B2GP-PLYP-D3(BJ)//ωB97X-D3(BJ) run on the gas-phase ion-pair formation e⁻ + MoF2 → MoF⁺ + F⁻ + e⁻ (remark: not checked against measurements) finished: thermochemical threshold energy at 0 K = 9.82 eV
ωB97M-V//ωB97X-D3(BJ) run on PF3⁻ formation from Fe(PF3)3 by gas-phase DEA with loss of neutral Fe(PF3)2 (remark: not checked against measurements) finished: thermochemical threshold energy at 0 K = 1.85 eV
r2SCAN-D4//ωB97X-D3(BJ) run on gas-phase ion-pair formation e⁻ + Al(iPr)2 → Al(iPr)⁺ + iPr⁻ + e⁻ (remark: not checked against measurements) finished: thermochemical threshold energy at 0 K = 8.94 eV
PBE0-D3(BJ)//ωB97X-D3(BJ) run on MgBr + Cl⁺ + 2e⁻ channel in the electron ionization of gas-phase MgClBr (remark: not checked against measurements) finished: thermochemical threshold energy at 0 K = 17.55 eV